Zr3Mn3Ge2Si (P-62m); r2SCAN; n(Zr 4d) per atom summed over filled states 3.2; occupied Zr 4d band center relative to the Fermi level -2.06 eV; n(Mn 3d) per atom summed over filled states 5.7; occupied Mn 3d band center relative to the Fermi level -2.48 eV; n(Ge 4s) per atom summed over filled states 1.3; occupied Ge 4s band center relative to the Fermi level -9.12 eV
MnGaNbO6 (P42nm); r²SCAN+U; n(Nb 4d) per atom summed over filled states 2.4; band center ε_4d − E_VBM of occupied Nb states -4.19 eV; n(O 2p) per atom summed over filled states 4.9; band center ε_2p − E_VBM of occupied O states -2.92 eV
YRh2Bi2 (Pmmn); r2SCAN; n(Y 4d) per atom summed over filled states 2.0; occupied Y 4d band center relative to the Fermi level -2.71 eV; n(Rh 4d) per atom summed over filled states 8.5; occupied Rh 4d band center relative to the Fermi level -2.35 eV; n(Bi 6s) per atom summed over filled states 1.7; occupied Bi 6s band center relative to the Fermi level -11.44 eV
CuIn3Sn (C2/m); r2SCAN; n(Cu 3d) per atom summed over filled states 9.7; occupied Cu 3d band center relative to the Fermi level -3.48 eV; n(In 5s) per atom summed over filled states 1.3; occupied In 5s band center relative to the Fermi level -4.90 eV; n(In 5p) per atom summed over filled states 1.8; occupied In 5p band center relative to the Fermi level -3.48 eV